intermetallic Y3ScCu4 in P4/mmm, tetragonal, cell parameters taken from Y3ScIr4
functional: DFT-PBEsol
mean density of states in a window of roughly ±0.2 eV centred on EF: 0.647 states/eV per atom

cesium aluminum sulfide CsAlS2 in C2/c, monoclinic
functional: evGW@r²SCAN
theoretical band gap: 6.06 eV

hafnium ruthenium boride HfRu2B2 in I4/mmm, tetragonal
functional: r²SCAN-L
volume per atom: 12.1 Å3/atom

intermetallic YTiZr in P3m1, trigonal
functional: DFT-HSE06
mean density of states in a window of roughly ±0.2 eV centred on EF: 1.264 states/eV per atom
mean carrier speed at the Fermi energy: 2.627 10⁵ m/s

LaIrH6 in R-3m, +2.4% biaxial strain in the (11-20) plane
functional: DFT-PBEsol
low-frequency dielectric constant: 31.9

BeCd3Se2Te2 in Pmm2, orthorhombic
functional: HSE12s
theoretical band gap: 1.56 eV

molybdenum diphosphide in Cmc2_1, orthorhombic, +2% equibiaxial strain in (100)
functional: DFT-r2SCAN
remark: without LO-TO splitting
highest optical phonon frequency at Γ: 506 cm⁻¹

Hf4NiZn in Cmmm
functional: MACE-MPA-0 (machine-learned potential)
volume per atom: 18.9 Å3/atom

sodium europium bismuth sulfide Na3EuBi2S6 in C2/m, monoclinic
functional: DFT-PBEsol
remark: doubtful: the cells may be in different spin or electronic states, so their differences needn't come from the stated change
max. Γ phonon freq. (computed cell): 241.5 cm⁻¹

CsCl-type rhodium aluminide, -2% equibiaxial strain in (110)
functional: HSE03
mean density of states in a window of roughly ±0.2 eV centred on EF: 0.191 states/eV per atom
mean carrier speed at the Fermi energy: 7.277 10⁵ m/s
elastic strain energy: 14.53 meV/atom
average in-plane normal stress (+ tensile, − compressive): -9.357 GPa

intermetallic TaVNi2Al2 in P-4m2, tetragonal
functional: DFT-r2SCAN
formation energy from the elements: -0.29 eV atom⁻¹

indium gallium arsenide InGa5As6 in P31m, trigonal
functional: DFT-PBEsol
remark: without LO-TO splitting
highest optical phonon frequency at Γ: 267 cm⁻¹

Zr4C2AsSe in P-6m2, hexagonal
functional: PET-MAD-S 1.6 (machine-learned potential)
volume per atom: 16.4 Å3/atom

niobium(IV) fluoride in I4/mmm, tetragonal, +2% [100] uniaxial strain
functional: optB86b-vdW
mean density of states in a window of roughly ±0.2 eV centred on EF: 0.643 states/eV per atom
elastic strain energy: 3.598 meV/atom
uniaxial stress σ (positive in tension): 4.995 GPa

intermetallic Sr4ZnIn in P4/mmm, tetragonal, +2.4% [001] uniaxial strain
functional: DFT-r2SCAN
lowest zone-center optical phonon frequency (negative if imaginary): 31.06 cm⁻¹

Sr2Mg2Au2Si3Ge in C2, monoclinic
functional: DFT-PBEsol
formation energy from the elements: -0.54 eV atom⁻¹